Calculated properties

optB88-vdW//rev-vdW-DF2 gives N$_{2}$H$_{4}$(ad) → 2 NH$_{2}$(ad) on Mo(321) (C$_{6}$H$_{6}$ precoverage: 1.2 nm⁻²) (supercell area of 1.67 nm²) (remark: the same calculation in rev-vdW-DF2 missed its lab check on clean surfaces' barriers; no saddle was found on the path) a proposed-path barrier height above the adsorbed initial state of 0.06 eV and a maximum energy along the proposed path relative to the separately adsorbed products of 3.64 eV.